1. BaCaAuSb (space group F-43m): SevenNet-l3i5 (machine-learned potential) ΔEf -0.89 eV per atom
2. fergusonite LuNbO4 (space group C2/c): HSE ΔEf -3.26 eV per atom
3. Ca4GeP (space group P4/mmm): LDA ΔEf -0.85 eV per atom
4. Cs2S (space group Fm-3m): r2SCAN+D3(BJ) ΔEf -1.29 eV per atom; vs measured: Cs2S (Pnma): formation enthalpy = -359.8 kJ/mol (single crystal, 298 K)
5. Nb6Cu5Rh (space group C2/m): PET-OMat-S (machine-learned potential) ΔEf 0.01 eV per atom
6. TaVPt2Al2 (space group P-4m2): MACE-MPA-0 (machine-learned potential) ΔEf -0.51 eV per atom
7. KCdBiCl6 (space group P312): HSE ΔEf -1.37 eV per atom
8. Ti2CuSn (space group P4/mmm): RPA@r2SCAN ΔEf -0.28 eV per atom